monoclinic Sc3Cu6Ga5 (#12), v_Cu[0] (next to 5 Cu, 4 Ga and 2 Sc), 28-atom cell, from the pure elements; PBEsol; formation energy: 1.1 eV
tetragonal La2ZrRh4Sb3 (#115); PBEsol; DOS near E_F (about ±0.4 eV): 0.725 states/eV per atom
Sc2PdCu2 (P4/mbm), Nb substituting for Sc, 1 in 12; r²SCAN; ΔE_sub: 1.3 eV
orthorhombic Mn2PtNi9 (#65); r²SCAN; volumetric mass density: 10.03 g/cm3; average distance from each atom to its closest neighbor: 2.510 angstrom; a: 5.068 angstrom; b: 15.21 angstrom; c-axis length: 3.579 angstrom; average bond length from Mn to its 12 closest atoms: 2.527 angstrom
BaCo2Ga9 (P6/mmm), neutral H interstitial, 24-atom cell; r²SCAN; maximum atomic displacement in the host lattice: 0.238 angstrom
NbCoGe (Pnma), (010) surface, 7.4 Å film; PBEsol; vacuum work function: 4.6 eV
BiSe2 (P-1), Si substituting for Bi, 1 in 12; rev-vdW-DF2; calculated widest gap in the density of states around E_F: 0.371 eV; calculated gap between the highest occupied and lowest unoccupied levels: 0.000 eV
monoclinic LiCrGe2O6 (#15), (001) face, 10.2 Å film; PBEsol+U; magnetic moment: 0.3 μB per atom
orthorhombic TaNbSi (#69); PBEsol; lowest optical-branch frequency at the BZ center (negative for an imaginary mode): 111.5 cm⁻¹
monoclinic CaScAuTe3 (#11); PET-MAD-S 1.6 (machine-learned potential) (remark: without LO-TO splitting); highest phonon wavenumber at q = 0 (without LO–TO splitting): 233 cm⁻¹
Al, Ta_Al, 3.7% Ta; MN15-L; DOS near E_F (about ±0.4 eV): 0.394 states/eV per atom
orthorhombic CoPdNi10 (#44), Co_Ni[0] (site 4 of 7), 36-atom cell; r2SCAN+rVV10; DOS near E_F (about ±0.4 eV): 1.272 states/eV per atom; DOS spin polarization near E_F: -76.52 %; net spin magnetization integrated over the cell: 29.76 μB; largest local spin magnetic moment μ_spin: 2.076 μB
hexagonal Ru7Co (#187), (11-20) face, 6.7 Å film; PBEsol; vacuum work function: 4.6 eV
Sc2Se (Pnma), (100) surface, 10.8 Å film; LDA (remark: doubtful: it includes the strain energy of another functional's geometry); γ_surf: 1.1 J m-2
orthorhombic Mn4OsGe (#65); HSEsol; DOS near E_F (about ±0.4 eV): 0.527 states/eV per atom; DOS spin polarization near E_F: -24.63 %; largest local spin magnetic moment μ_spin: 3.824 μB
Cs2HOCl, slab cut parallel to the (010) plane, about 9 Å thick (on the ordered crystal's own axes), with Rb for the outermost Cs; PBEsol; out-of-plane distance between the outermost atoms: 8.787 angstrom; distance from a substituted site to the nearest host atom in the film: 2.822 angstrom
InSbSe3, v_Se[0] (next to 1 In and 2 Sb) in a sheet, 20-atom cell, from the pure elements; HSE06 (remark: doubtful: it includes the strain energy of another functional's geometry); formation energy: 1.8 eV
VMo2, (010) film, about 11 Å thick ({110} on the underlying cubic axes), with Nb for the outermost V; PBEsol; average distance from each atom to its closest neighbor: 2.604 angstrom; out-of-plane distance between the outermost atoms: 8.874 angstrom; distance from a substituted site to the nearest host atom in the film: 2.641 angstrom
trigonal FeCo5 (#164), (10-10) face, 13.6 Å film; HSE06 (remark: doubtful: it includes the strain energy of another functional's geometry); γ_surf: 4.9 J m-2
TlAsSe3 (P21), neutral Se vacancy (site 2 of 3), 40-atom cell, from the pure elements; PBEsol; formation energy: 0.3 eV
trigonal TlMnAsI6 (#149), (11-20) face, 14.6 Å film; PBEsol; electron affinity χ: 4.2 eV
monoclinic TiMo2CrN4 (#8), O_N (next to 3 Cr and 3 Ti), 1 in 16; PBEsol (remark: doubtful: the cells may differ in a second way, such as a distortion that only some of them made, so their differences needn't come from the stated change); a: 4.869 angstrom; b: 2.811 angstrom; c-axis length: 10.89 angstrom; ⟨d⟩ from the doped site to its 6 NNs: 2.161 angstrom; volumetric strain based on volume per atom: 0.029 %
trigonal Ba2SH2 (#164), As_S, 1 in 6; HSE06 (remark: doubtful: the run may have ended in a false, metastable or unconverged electronic or spin state); calculated widest gap in the density of states around E_F: 1.383 eV; calculated gap between the highest occupied and lowest unoccupied levels: 0.765 eV
Ta4WMn5 (P4/mmm), (110) surface, 8.5 Å film; HSE06; calculated band gap E_g: 0.0 eV
Sr2In2O5, slab cut parallel to the (100) plane, about 14 Å thick (on the ordered crystal's own axes); PBEsol; a: 4.103 angstrom; b: 6.692 angstrom; average distance from each atom to its closest neighbor: 2.223 angstrom; out-of-plane distance between the outermost atoms: 12.36 angstrom
trigonal Mg2SeI2 (#164), freestanding sheet, 1 layer; HISS+SOC; calculated lowest direct bandgap: 4.159 eV
NbRh3 (Pm-3m), (111) surface, 6.7 Å film; PBEsol; γ_surf: 2.7 J m-2
orthorhombic Sr3Mg2Au3Sn (#38), (110) face, 8.2 Å film; PBEsol; DOS near E_F (about ±0.2 eV): 0.557 states/eV per atom
GdRuSi (P4/nmm), (100) surface, 4.2 Å film; PBEsol; vacuum work function: 3.6 eV
tetragonal Hf3Mn2Ag (#123), (110) face, 4.4 Å film; r²SCAN (remark: doubtful: it includes the strain energy of another functional's geometry); γ_surf: 1.8 J m-2
orthorhombic Au3Ag2In (#59); PBEsol; average volume per atom: 17 Å³ per atom
trigonal Bi5SbS4Te5 (#156), N_S (site 1 of 4), 1 in 12; rVV10; a: 4.267 angstrom; c-axis length: 29.33 angstrom; ⟨d⟩ from the doped site to its 3 NNs: 2.316 angstrom; volumetric strain based on volume per atom: -1.943 %